DFT results

NbV5CoRh (Pmm2) | r2SCAN | mean distance from V to its 14 nearest neighbours: 2.767 Å
Sr4GeTeI2 (No. 10) | r2SCAN | lattice constant a: 8.304 Å | lattice constant b: 4.743 Å | lattice constant c: 8.371 Å
(100)-oriented MoRh2Cu surface (No. 139), 7.7 Å thick | r2SCAN | surface energy: 2.68 J/m2
Mg2ScSbO6 (No. 146), V_Sc^0 defect, 40-atom host supercell | DD-RSH-CAM (remark: doubtful) | calculated widest gap near the Fermi level: 4.356 eV
(001)-oriented CaCuO2 surface (No. 63), 7.7 Å thick | PBEsol | electron affinity: 3.75 eV
SrCo2C2 (No. 139), Ni_Co defect, substituted fraction x = 1/10 | PBEsol | substitution energy: 0.62 eV
AuInSn (No. 131), Mg_Sn defect, substituted fraction x = 1/8 | HSE12s | density of states within about 0.4 eV of the Fermi level: 0.322 states/eV per atom
ZrPd9Sb2 (P4/mmm), neutral Pd vacancy (site 4 of 4), 24-atom cell, from the pure elements | AM05 (remark: doubtful: it includes the strain energy of another functional's geometry) | formation energy: 1.85 eV
In3Ga2Al3N8 (No. 35), V_Ga^0 defect (site 1 of 2), 32-atom host supercell | PBEsol (remark: doubtful: the cell, or its vacuum, may be too small for this result) | calculated gap between filled and empty levels: 0.197 eV | calculated widest gap near the Fermi level: 0.220 eV
Hf2MnIn (P4/mmm), (110) surface, 6.6 Å film | r2SCAN | density of states within about 0.2 eV of the Fermi level: 0.749 states/eV per atom
(110)-oriented HfMoO4 surface (No. 141), 7.0 Å thick | HISS (remark: doubtful: it includes the strain energy of another functional's geometry) | surface energy: 1.63 J/m2
Ca2LaAgF8 (No. 139), Y_Ca defect, substituted fraction x = 1/4 | PBEsol | calculated widest gap near the Fermi level: 2.996 eV | calculated gap between filled and empty levels: 0.000 eV